Computed values

Formula & Space group & Method & Hill shear modulus [GPa] & Young's modulus (Voigt–Reuss–Hill average) [GPa] & Elastic stiffness c11 [GPa] & Elastic stiffness c12 [GPa] & Elastic stiffness c13 [GPa] & Elastic stiffness c33 [GPa] \\
\hline
tetragonal AlZn$_2$AgS$_4$ & #121 & SevenNet-l3i5+D3(BJ) (machine-learned potential) & 22.69 & 61.92 & 96.47 & 68.35 & 66.50 & 91.56 \\